First-principles data

cubic AuBa4 in Pm-3m, no. 221
functional: SevenNet-0 (machine-learned potential)
longitudinal speed of sound in a polycrystal: 2.588 km/s
transverse speed of sound in a polycrystal: 1.213 km/s
elastic Debye temperature: 106.3 K

AgPd2Pt5 in Amm2
functional: PBEsol
longitudinal speed of sound in a polycrystal: 4.256 km/s
transverse speed of sound in a polycrystal: 1.874 km/s
elastic Debye temperature: 254.8 K

CoNi2Cu3Zn3Al3 in Cmm2
functional: PBEsol
longitudinal speed of sound in a polycrystal: 5.364 km/s
transverse speed of sound in a polycrystal: 2.491 km/s
elastic Debye temperature: 364.5 K

InAl4P5 in Imm2
functional: PBEsol
longitudinal speed of sound in a polycrystal: 6.890 km/s
transverse speed of sound in a polycrystal: 3.813 km/s
elastic Debye temperature: 456.0 K

orthorhombic AlAs3Ga2 in Cmc21, no. 36
functional: PBEsol
longitudinal speed of sound in a polycrystal: 5.114 km/s
transverse speed of sound in a polycrystal: 2.928 km/s
elastic Debye temperature: 342.0 K

monoclinic ordered La3N2Se0.5S0.5 in C2/m, no. 12
functional: PBEsol
longitudinal speed of sound in a polycrystal: 5.247 km/s
transverse speed of sound in a polycrystal: 2.887 km/s
elastic Debye temperature: 350.5 K

cubic GaNb6Ni in Pm-3, no. 200
functional: PET-OMat-S (machine-learned potential)
longitudinal speed of sound in a polycrystal: 5.420 km/s
transverse speed of sound in a polycrystal: 2.734 km/s
elastic Debye temperature: 354.5 K

cubic InOY3 in Pm-3m, no. 221
functional: PET-OMAD-S (machine-learned potential)
longitudinal speed of sound in a polycrystal: 4.925 km/s
transverse speed of sound in a polycrystal: 2.841 km/s
elastic Debye temperature: 339.8 K

cubic BiK2NbO6 in Fm-3m, no. 225
functional: PET-OMAD-S (machine-learned potential)
longitudinal speed of sound in a polycrystal: 6.687 km/s
transverse speed of sound in a polycrystal: 3.959 km/s
elastic Debye temperature: 547.0 K

triclinic ordered Sn0.75Ge0.25S2 in P1, no. 1
functional: PBEsol
longitudinal speed of sound in a polycrystal: 2.779 km/s
transverse speed of sound in a polycrystal: 1.643 km/s
elastic Debye temperature: 182.4 K

tetragonal Mo3Nb4Ta2W3 in I4/mmm, no. 139
functional: PBEsol
longitudinal speed of sound in a polycrystal: 5.238 km/s
transverse speed of sound in a polycrystal: 2.577 km/s
elastic Debye temperature: 339.1 K

triclinic ordered MgSn0.25Ge0.75N2 in P1, no. 1
functional: PBEsol
longitudinal speed of sound in a polycrystal: 7.354 km/s
transverse speed of sound in a polycrystal: 4.086 km/s
elastic Debye temperature: 586.8 K

orthorhombic GaRuTi in Imma, no. 74
functional: PBEsol
longitudinal speed of sound in a polycrystal: 5.818 km/s
transverse speed of sound in a polycrystal: 2.950 km/s
elastic Debye temperature: 400.4 K

triclinic ordered AgAlSeTe0.5S0.5 in P1, no. 1
functional: PBEsol
longitudinal speed of sound in a polycrystal: 3.640 km/s
transverse speed of sound in a polycrystal: 1.834 km/s
elastic Debye temperature: 211.2 K

orthorhombic Ag4Al in Cmmm, no. 65
functional: PBEsol
longitudinal speed of sound in a polycrystal: 3.802 km/s
transverse speed of sound in a polycrystal: 1.552 km/s
elastic Debye temperature: 200.5 K

orthorhombic CuRh in Amm2, no. 38
functional: PBEsol
longitudinal speed of sound in a polycrystal: 5.392 km/s
transverse speed of sound in a polycrystal: 2.568 km/s
elastic Debye temperature: 369.5 K

cubic MgPo in F-43m, no. 216
functional: PET-MAD-S 1.6 (machine-learned potential)
longitudinal speed of sound in a polycrystal: 2.951 km/s
transverse speed of sound in a polycrystal: 1.465 km/s
elastic Debye temperature: 147.4 K

cubic InPdTi6 in Pm-3, no. 200
functional: PET-OMAD-S (machine-learned potential)
longitudinal speed of sound in a polycrystal: 5.457 km/s
transverse speed of sound in a polycrystal: 2.863 km/s
elastic Debye temperature: 375.3 K

orthorhombic ordered In0.5Al0.5P0.5Sb0.5 in P2221, no. 17
functional: r²SCAN
longitudinal speed of sound in a polycrystal: 4.855 km/s
transverse speed of sound in a polycrystal: 2.711 km/s
elastic Debye temperature: 298.6 K

monoclinic Cs2MgPbS3Se in Cm, no. 8
functional: PBEsol
longitudinal speed of sound in a polycrystal: 2.842 km/s
transverse speed of sound in a polycrystal: 1.580 km/s
elastic Debye temperature: 168.4 K

orthorhombic Nb2Ta in Cmmm, no. 65
functional: PBEsol
longitudinal speed of sound in a polycrystal: 4.680 km/s
transverse speed of sound in a polycrystal: 2.008 km/s
elastic Debye temperature: 259.9 K

tetragonal Ga2NTi6 in I4/mmm, no. 139
functional: MACE-MPA-0 (machine-learned potential)
remark: doubtful
longitudinal speed of sound in a polycrystal: 6.170 km/s
transverse speed of sound in a polycrystal: 3.101 km/s
elastic Debye temperature: 419.8 K

tetragonal AlGaTe5 in I-4, no. 82
functional: PBEsol+D3(BJ)-ATM
longitudinal speed of sound in a polycrystal: 3.274 km/s
transverse speed of sound in a polycrystal: 2.026 km/s
elastic Debye temperature: 218.5 K

orthorhombic ordered Ga0.2Al0.8As in Imm2, no. 44
functional: PBEsol
longitudinal speed of sound in a polycrystal: 5.582 km/s
transverse speed of sound in a polycrystal: 3.162 km/s
elastic Debye temperature: 369.1 K

cubic Au3Rh in Pm-3m, no. 221
functional: LDA
longitudinal speed of sound in a polycrystal: 3.782 km/s
transverse speed of sound in a polycrystal: 1.356 km/s
elastic Debye temperature: 182.0 K

cubic InMg2Sr in F-43m, no. 216
functional: HISS
longitudinal speed of sound in a polycrystal: 3.904 km/s
transverse speed of sound in a polycrystal: 2.240 km/s
elastic Debye temperature: 246.1 K

MgCdZnTeSe2 in C2
functional: PBEsol
longitudinal speed of sound in a polycrystal: 3.825 km/s
transverse speed of sound in a polycrystal: 1.857 km/s
elastic Debye temperature: 206.2 K

orthorhombic CoNb2Ni5 in C222, no. 21
functional: PBEsol
longitudinal speed of sound in a polycrystal: 6.267 km/s
transverse speed of sound in a polycrystal: 3.240 km/s
elastic Debye temperature: 473.3 K

monoclinic ordered Al0.5In0.5As0.25Sb0.75 in C2, no. 5
functional: PET-OMat-S (machine-learned potential)
longitudinal speed of sound in a polycrystal: 4.030 km/s
transverse speed of sound in a polycrystal: 2.253 km/s
elastic Debye temperature: 236.9 K

half-Heusler MgPtSn
functional: PET-OMAD-S (machine-learned potential)
longitudinal speed of sound in a polycrystal: 3.841 km/s
transverse speed of sound in a polycrystal: 1.803 km/s
elastic Debye temperature: 220.3 K

Cs2AgRhF6 in Fm-3m
functional: SevenNet-0 (machine-learned potential)
longitudinal speed of sound in a polycrystal: 3.388 km/s
transverse speed of sound in a polycrystal: 1.515 km/s
elastic Debye temperature: 193.2 K

cubic AgPd6Pt in Fm-3m, no. 225
functional: SevenNet-l3i5 (machine-learned potential)
longitudinal speed of sound in a polycrystal: 4.323 km/s
transverse speed of sound in a polycrystal: 1.999 km/s
elastic Debye temperature: 267.8 K